Computed values

With r2SCAN+rVV10, we obtain for a Co dopant on an Al site ($\mathrm{Co_{Al}}$) in B3 AlSb a Bader charge of the Co atom in charge state 0 of 0.27 e, a Bader charge of the Co atom in charge state -1 of 0.32 e and a Bader charge of the Co atom in charge state -2 of 0.14 e. With HSE06, we obtain for an Au dopant on a Si site ($\mathrm{Au_{Si}}$) in beta-Si$_{3}$N$_{4}$ [P6$_{3}$/m] (net spin 1 μB at charge 0 and 0 μB at charge -1) (remark: the spin is unsure; from an extrapolated curve; such barriers missed their lab check, and real ones can be far lower) a classical thermal barrier for hole capture from the 1D configuration-coordinate model, starting charge state -1 of 0.22 eV. With LAK on r2SCAN geometries, we obtain for a Zn atom (bonded to 3 O; 3.46 Å from the defect) at interstitial H (charge -1; as H on metal; nearest metals In at 1.7 Å, Zn at 3.0 Å, Ga at 3.2 Å, Zn at 3.4 Å and Zn at 3.5 Å) in InGaZnO$_{4}$ quenched into the amorphous state at 270 K ps⁻¹ (remark: such values missed their lab check; a learned potential made the glass; usually not the lowest form at this charge) a ⁶⁷Zn NQCC (C_Q) of 56.7 MHz. With HSE06-D3(BJ)//r2SCAN+rVV10, we obtain for the reaction Y(CH3)2* + F* + CH4(g) → Y(CH3)3* + HF(g) at a top Y atom (originally bonded to 8 F) on YF$_{3}$(010) facet (1.66 nm² cell) (remark: not checked against measurements) a reaction energy of the ligand's uptake of 3.65 eV. Calculations on the Hf(OH)$_{3}$-NHHf(OH)$_{3}$ + H$_{3}$PO$_{4}$ reaction in water (Hf–N cleavage, cluster model of an oxidized Hf nitride surface) (3 further explicit waters, etchant at 1 mol/L, a path on which the metal first binds the new group) with ωB97M-V/SMD//B3LYP-D4 (remark: this method missed its lab check; no saddle was found, so a constrained structure stands in for it; includes the metal's uptake of water; the metal may hold too few waters; forms with a further bridge, which can be much lower, were left out) yield a relative electronic energy of TS2 (Hf-N scission, separated reactants as zero) of -226.2 kJ mol⁻¹. Calculations on brittle cleavage along a (111) sheet of Ge solutes occupying Al lattice sites in Al [Fm-3m] (3.63 Ge per nm² or 1 per 4 primitive cells of the plane, neutral cell, cut between atomic planes 2.30 Å apart) with RPBE on rescaled r2SCAN geometries (remark: not checked against measurements) yield a Griffith work of fracture after relaxation (both fracture surfaces together) of 1.318 J/m². With r2SCAN+rVV10, we obtain for wurtzite AlN doped with Sc (25% of all cation sites), with the dopants restricted to alternating c-planes (stress-free, Al36Sc12N48 cell) (remark: this method missed its lab check) a square of the thickness-mode electromechanical coupling factor k$_{t}$ of 11.7 %. With HSE06, we obtain for oxygen vacancy near the HfO$_{2}$/Si(001) interface (5.3 Å into the amorphous HfO2 from interface 1, the upper (001) face of Si against HfO2, at a site bonded to 3 Hf) (remark: one site in one model; shallow levels aren't counted; the defect moves or rebonds away from this site; a lower structure may be missing) a single stable charge state over the full range of E$_{F}$ in the Si gap of 2 e. Calculations on the dissociation NH$_{2}$OH ⇌ NH$_{2}$O⁻ + H⁺ in water (ligand, in any protonation state: hydroxylamine) with r2SCAN-D4/SMD//B3LYP-D4 with no outer waters and a literature proton hydration energy (remark: the same calculation in ωB97M-V/SMD missed its lab check; the method's mean absolute error on like measurements is 3.4 log units) yield a pKa value at 25 °C of 26.2. Calculations on the gas-phase dissociative electron attachment e⁻ + RuCpEt(CO)2 → RuEt(CO)2⁻ + Cp with r2SCAN-D4//ωB97X-D3(BJ) (remark: not checked against measurements) yield a thermodynamic threshold energy at 0 K of 1.87 eV. With TASK on r2SCAN geometries, we obtain for 4.5×10²⁰ cm⁻³ Te-doped SiC (polytype 3C, F-43m, Si-site dopant fraction 0.926%) (periodic array of neutral dopants, at the undoped r2SCAN lattice, no spin-orbit coupling) (remark: not checked against measurements) a carrier group velocity at the Fermi surface divided by that of the pristine host band, corrected for the array's zone folding of 0.97, a spectral weight of the unfolded band at the Fermi surface of 85 %, a Te character of the band at the Fermi surface of 9.3 % and a site-projected band weight at the Fermi surface (replaced atom, before doping) of 0.6 %. Calculations on BuNH2 adsorbed on bare TiN(100) (coverage 0.86 per nm², intact) with r2SCAN+rVV10 yield a length of the shortest adsorbate-to-surface N-Ti bond of 2.31 Å and a largest change in carbon-nitrogen bond length on adsorption of 0.015 Å.